| Compound | Space group | Case | Functional | Remark | Result | observed |
|---|---|---|---|---|---|---|
| α-VBiPbO5 | - | at 10 GPa | DFT-PBEsol | without LO-TO splitting | highest-frequency Γ mode without LO–TO splitting 869 cm-1 | - |
| Al4In2Se3S3 | No. 8 | - | PBEsol+D3(BJ) | doubtful: it includes the strain energy of another functional's geometry | ΔE_mix vs. C2/m InAl2S3 and C2/m InAl2Se3 -6.206 meV per atom | - |
| CsBaSb | P4/nmm | - | PET-OMat-S+D3(BJ) (machine-learned potential) | without LO-TO splitting | highest-frequency Γ mode without LO–TO splitting 108 cm-1 | - |
| NbYSe4 | No. 88 | - | WC | - | hole effective mass mh* harmonically averaged over directions 0.769 m_0 | - |
| Ga3Sc2N5 | No. 44 | on the lattice of Sc2Al3N5 | TPSSh | - | calculated E_gap 3.23 eV | - |
| CuAu5 | No. 123 | - | PET-OMAD-S (machine-learned potential) | - | E_form -0.02 eV/atom | - |
| AuPtCa2P2 | No. 187 | - | SevenNet-0 (machine-learned potential) | - | bulk modulus B0 75 GPa | - |
| Zn3Ag | No. 139 | - | DFT-PBEsol | - | phonon resistivity ρph perpendicular to c at T = 300 K 6.442 μΩ-cm; phonon-induced electrical resistivity in the c direction at 300 K 8.710 μΩ-cm; λep 0.392; electronic mean free path ℓ at 300 K 14.42 nm | Ag0.25Zn0.75 (alloy, P63/mmc): electron–phonon coupling constant 0.312 |